Simulation summary

- orthorhombic CuNdS3Sr in Pnma: r2SCAN+rVV10 (remark: 4f moments left out) magnetic moment 0.0 μB per atom
- MgAg5Hg2 in Pbam: BEEF-vdW magnetic moment 0.0 μB per atom
- monoclinic Ca7Ge16O40Sn in Cm: r2SCANh magnetic moment 0.0 μB per atom
- triclinic ordered CdIn0.125Al0.875SbTe in P1: HSEsol magnetic moment 0.0 μB per atom
- Sr2ZnGa7 in P-4m2: r2SCAN+rVV10 magnetic moment 0.0 μB per atom
- hexagonal AuMg3 in P6_3cm: r2SCAN meta-GGA magnetic moment 0.0 μB per atom
- tetragonal BiF8KSr2 in I4/mmm: r2SCAN meta-GGA magnetic moment 0.0 μB per atom
- Lu2Ni2Al in Immm: DFT-LDA magnetic moment 0.0 μB per atom
- tetragonal CuGd2 in I4/mmm: r2SCAN meta-GGA magnetic moment 5.3 μB per atom
- Sr3CaCl4F4 in P4mm: HSE06 hybrid DFT magnetic moment 0.0 μB per atom
- hexagonal La2RbSe3 in P6_3/mmc: r2SCAN meta-GGA magnetic moment 0.0 μB per atom
- monoclinic B2La4N5 in C2/m: r2SCAN meta-GGA magnetic moment 0.0 μB per atom
- tetragonal MoNZr in P4/nmm: OFR2 magnetic moment 0.0 μB per atom
- rhombohedral HPSr in R3m: HSE06 hybrid DFT magnetic moment 0.0 μB per atom
- monoclinic Al31Bi16P16W in C2: r2SCANh (remark: the magnetic order is undecided) magnetic moment 0.0 μB per atom
- tetragonal Ag4F5Na in I4/mmm: r2SCAN+rVV10 magnetic moment 0.0 μB per atom
- TiPd2Al3 in P4/mmm: r2SCAN meta-GGA magnetic moment 0.0 μB per atom
- rhombohedral BiS2Tl in R-3m: HSE06 hybrid DFT magnetic moment 0.0 μB per atom
- triclinic AgO48Si23 in P1: r2SCAN meta-GGA (remark: the magnetic order is undecided) magnetic moment 0.0 μB per atom
- monoclinic As2Nb in C2/m: r2SCAN meta-GGA magnetic moment 0.0 μB per atom
- Li2ThN2 in P-3m1: r2SCAN meta-GGA magnetic moment 0.0 μB per atom
- trigonal Bi2Ce3S in P-3m1: r2SCAN meta-GGA (remark: the magnetic order is undecided) magnetic moment 0.2 μB per atom
- cubic Ca4Sb3 in I-43d: r2SCAN+rVV10 magnetic moment 0.0 μB per atom
- monoclinic AgKO6P2 in P2_1/c: HSE06 hybrid DFT magnetic moment 0.0 μB per atom